Calculated properties

calcium and niobium co-doped GaN, rocksalt phase, at 4.17% and 2.08% of the cation sites, respectively, cell and ions relaxed to zero stress, single Ga45Ca2NbN48 SQS cell; r2SCAN+rVV10; N effective coordination number 5.8; mean bond distance of N to its bonded neighbours 2.115 Å
wz-AlN:Mg,Hf with 16.7% Mg and 16.7% Hf as percentages of all cation sites, (0001) layer biaxially strained by 0%, one Al32Mg8Hf8N48 quasirandom cell, no configurational averaging; r2SCAN+rVV10; N effective coordination number 3.8; mean bond distance of N to its bonded neighbours 1.940 Å
t-phase ZrO2 (P42/nmc) doped with 3.12% Nb (cation-site basis) and 1.56% N (anion-site basis), cell and ions relaxed to zero stress, single Zr31NbO63N SQS cell; r2SCAN+rVV10; N effective coordination number 2.5; mean bond distance of N to its bonded neighbours 2.016 Å
layered hexagonal GaN alloyed with Zn and Si (4.17% and 4.17% of the cation sublattice, respectively), flat layers imposed, cell and ions relaxed to zero stress, single Ga44Zn2Si2N48 SQS cell; r2SCAN+rVV10; N effective coordination number 3.5; mean bond distance of N to its bonded neighbours 1.929 Å